DFT results

Calculations on ScAl$_{2}$N$_{3}$ in Cm, #8 with r2SCAN yield a cell parameter a of 11.67 Å, a lattice parameter b of 3.238 Å, a lattice parameter c of 7.621 Å and an angle β between the conventional lattice vectors a and c of 103.1 degrees.
Calculations on Sc4AlN3 in P63/mmc with HSE06 yield an elastic stiffness constant C$_{33}$ of 300.4 GPa, an elastic stiffness constant C$_{44}$ of 105.9 GPa and a VRH Poisson's ratio of 0.194.
With PBEsol, we obtain for Sr$_{2}$Bi$_{2}$O$_{2}$Te$_{3}$(010) in C2/m, #12 (6.4 Å slab) a calculated electronic band gap of 0.00 eV.
Calculations on a neutral vacant Be site in BeHg$_{3}$Se$_{2}$Te$_{2}$ in Pmm2, #25 (32-atom host supercell) with r2SCAN yield an average outward breathing displacement of the defect's nearest neighbours of 0.118 Å and a largest displacement of a host atom of 0.378 Å.